Task: estimate the r2SCAN+U result for NiPdF6 (space group R-3).
Answer: site-resolved magnetic moment (Ni) 1.73 μ_B and site-resolved magnetic moment (Pd) 0.04 μ_B

Task: estimate the r2SCAN result for Fe5Ge2 (space group C2/m).
Answer: number of electrons in occupied 3d states per Fe atom 6.8, band center ε_3d − EF of occupied Fe states -2.94 eV, number of electrons in occupied 4s states per Ge atom 1.5, band center ε_4s − EF of occupied Ge states -9.83 eV, number of electrons in occupied 4p states per Ge atom 3.2 and band center ε_4p − EF of occupied Ge states -4.62 eV